Calculations on Cu3AsS4 in Pmn21 with r2SCAN+SOC yield a valence spin splitting of 2 meV, a valence spin splitting coefficient α of 0.15 eV Å, a conduction spin splitting of 0.00 meV and a conduction spin splitting coefficient α of 0.17 eV Å.
With r2SCAN+SOC, we obtain for hexagonal Ga2CaP2 in P63/mmc a valence spin splitting of 0.00 meV, a valence spin splitting coefficient α of 0.00 eV Å, a conduction spin splitting of 0.00 meV and a conduction spin splitting coefficient α of 0.00 eV Å.
With r2SCAN+SOC, we obtain for orthorhombic MgBa2As2 in Ibam a valence spin splitting of 0.00 meV, a valence spin splitting coefficient α of 0.00 eV Å, a conduction spin splitting of 0.00 meV and a conduction spin splitting coefficient α of 0.00 eV Å.
With r2SCAN+SOC, we obtain for baghdadite (ZrCa3Si2O9) a valence spin splitting of 0.00 meV, a valence spin splitting coefficient α of 0.00 eV Å, a conduction spin splitting of 0.00 meV and a conduction spin splitting coefficient α of 0.00 eV Å.